Compound; Symmetry; System; experiment; Theory; Remark; Calculated energy gap [eV]
Sc3As2S; Immm, No. 71; -; -; r²SCAN+rVV10; -; 0.00
Mn3Ga2Al; P4/mmm, No. 123; -; -; r²SCAN; -; 0.00
AgHg2GaTe4; I-42m, No. 121; start: HSE06; -; GW (G0W0@HSE06); -; 0.76
Cu2SiTe2S; Cmc2_1, No. 36; -; -; HSE; -; 0.97
lithium samarium molybdate (LiSmMo2O8); P2/c, No. 13; -; -; HSE; 4f levels left out; 4.59
GeSiTe3; P-31m, No. 162; -; -; r²SCAN+rVV10; -; 0.00
CaCd2Te3; Cc; -; -; HSE; -; 2.30
SrIn12O19; P63/mmc; -; -; r²SCAN+rVV10; -; 0.93
hexagonal lithium zinc antimonide; P6_3mc, No. 186; -; -; HSE; -; 1.03
Sr3AlSb3; Cmce, No. 64; -; band gap 0.7 eV; HSE; -; 1.03
CdBeTe2; I-42d, No. 122; -; -; r²SCAN; -; 2.32
La2Al2Sn3; C2/m; -; -; r²SCAN; -; 0.00